Task: estimate the r²SCAN+rVV10 result for a cluster of 4 nickel atoms on the otherwise adsorbate-free (110) face of rutile TiO$_2$ (lowest flat-lying form) (remark: depends on the slab's thickness).
Answer: shortest Ni-Ni distance within the cluster 2.35 Å, shortest distance to a surface O atom 1.97 Å, net Bader charge on the cluster 1.46 e, net Hirshfeld spin moment on the cluster 3.2 μB and adhesion energy against the free cluster frozen in this shape (positive if bound) 6.03 eV